Simulation summary

When As2Te2Se (amorphous) is measured, the static permittivity is 20.
Q: What does r2SCAN+D4 give for rhombohedral As2Te2Se [R-3m]?
A: The static dielectric constant is 223.7.